DFT results

Cs2KMoBr3Cl3 (Fmm2, No. 42); DFT (PBEsol) (remark: doubtful); mean electron mass: 1.62 m_e
HfSnS3Se (Imm2); HSE12s; mean electron mass: 0.20 m_e